Simulation summary

Calculations on a neutral Cu vacancy defect in RuCuAl<sub>4</sub> (space group I422) (24-atom host supercell, chemical potentials taken from the elemental phases) with PET-OMAD-S (machine-learned potential) yield a defect formation energy of 1.02 eV.
Calculations on a neutral Sc vacancy defect in ScAlCTe (space group R3m) (28-atom host supercell, chemical potentials taken from the elemental phases) with GGA-PBEsol yield a defect formation energy of 6.03 eV.
Calculations on a neutral S antisite on the Ga site in a sheet of GaS (gallium(II) sulfide) (36-atom host supercell, Ga-rich regime) with SevenNet-l3i5 (machine-learned potential) yield a defect formation energy of 3.98 eV.
Calculations on a neutral N vacancy defect (next to 3 Ti and 3 V) in Ti<sub>2</sub>VCN<sub>2</sub> (space group P3m1) (24-atom host supercell, chemical potentials taken from the elemental phases) with r²SCAN yield a defect formation energy of 2.01 eV.
With optB88-vdW, we obtain for a neutral Ru-on-Ir antisite (site 3 of 3) in Ru3Ir5 (space group Amm2) (32-atom cell, Ir-rich) (remark: doubtful: it includes the strain energy of another functional's geometry) a defect formation energy of -0.16 eV.
With GGA-PBE, we obtain for a neutral O vacancy defect (next to 1 Ge and 2 Sn) in SnGeO<sub>4</sub> (space group I4<sub>1</sub>md) (36-atom host supercell, chemical potentials taken from the elemental phases) a defect formation energy of 3.71 eV.
Calculations on a neutral Mg vacancy defect in B2 MgSc (32-atom host supercell, Mg-rich regime) with PET-MAD-S 1.6 (machine-learned potential) yield a defect formation energy of 1.62 eV.
With vdW-DF, we obtain for a neutral Ru vacancy in RuGe (space group Pm-3m) (32-atom cell, Ru-rich) (remark: doubtful: it includes the strain energy of another functional's geometry) a defect formation energy of 0.42 eV.
With PET-OMAD-S (machine-learned potential), we obtain for a neutral Sb antisite on the Sn site (site 3 of 3) in Ag<sub>10</sub>Cu<sub>2</sub>Sn<sub>3</sub>Sb (space group Pm) (32-atom host supercell, chemical potentials taken from the elemental phases) a defect formation energy of 0.28 eV.
With r²SCAN, we obtain for a neutral Ge interstitial in hexagonal-diamond Ge (space group P63/mmc) (48-atom cell, from the pure elements) (remark: doubtful: it includes the strain energy of another functional's geometry) a defect formation energy of 3.82 eV.
With MACE-MPA-0 (machine-learned potential), we obtain for a neutral N vacancy defect in CrN (chromium mononitride) (space group I4/mmm) (32-atom host supercell, Cr-rich regime) a defect formation energy of -0.91 eV.
Calculations on a neutral Se antisite on the Te site in Cd<sub>2</sub>SeTe (space group R3m) (28-atom host supercell, chemical potentials taken from the elemental phases) with PET-OMat-S (machine-learned potential) yield a defect formation energy of -0.36 eV.
With GGA-PBE, we obtain for a neutral S vacancy defect in PbS (lead sulphide) (space group I4/mmm) (biaxially strained by +2.25% in the (001) plane, supercell of 32 atoms, lead-rich) a defect formation energy of 1.07 eV.
With SevenNet-l3i5 (machine-learned potential), we obtain for a neutral P-on-Ga antisite (next to 3 As and 1 P) in Ga3P2As (space group P3m1) (24-atom cell, from the pure elements) a defect formation energy of 1.64 eV.
With r²SCAN, we obtain for a neutral Ge vacancy defect (site 2 of 4) in SiGe (space group P1) (32-atom host supercell, Ge-rich regime) (remark: doubtful: it includes the strain energy of another functional's geometry) a defect formation energy of 3.30 eV.
Calculations on a neutral P antisite on the Ga site in In<sub>3</sub>GaP<sub>3</sub>As (space group R3m) (32-atom host supercell, chemical potentials taken from the elemental phases) with GGA-PBEsol yield a defect formation energy of 2.01 eV.